Ba₄AgAs (#10); HSE06+D3(BJ) (remark: without LO-TO splitting); top optical phonon 134 cm-1
orthorhombic PbCl₂, at 8 GPa; PET-OMAD-S (machine-learned potential) (remark: without LO-TO splitting); top optical phonon 255 cm-1
Cd4ZnS3Te2 (R3m); SevenNet-0+D3(BJ) (machine-learned potential) (remark: without LO-TO splitting); top optical phonon 294 cm-1
LiHgBiF₆ (#143); DFT (r2SCAN) (remark: without LO-TO splitting); top optical phonon 415 cm-1
Ca₃SiO (#74), under uniaxial strain of -3.6% in the [010] direction, other dimensions fixed; PET-MAD-S 1.6 (machine-learned potential) (remark: without LO-TO splitting); top optical phonon 464 cm-1
TeO₃ (#167), +3% uniaxial deformation along [0001]; DFT (r2SCAN) (remark: without LO-TO splitting); top optical phonon 826 cm-1
Ta3V2 (I4/mmm); DFT (r2SCAN) (remark: without LO-TO splitting); top optical phonon 231 cm-1
LiGeAs (#166); rVV10 (remark: without LO-TO splitting); top optical phonon 330 cm-1
TiSi₃C₄ (#38), -2% biaxial strain parallel to (001); DFT (r2SCAN) (remark: without LO-TO splitting); top optical phonon 852 cm-1
ordered Mg₀.₂₅Hg₀.₂₅Zn₀.₅Te (#156), -1% biaxial strain parallel to (0001); PBE0 (remark: without LO-TO splitting); top optical phonon 277 cm-1
CdHg₂S₃ (#44); DFT-PBEsol (remark: without LO-TO splitting); top optical phonon 285 cm-1
Mn₇Al₂ (#164); DFT (r2SCAN) (remark: doubtful; without LO-TO splitting); top optical phonon 341 cm-1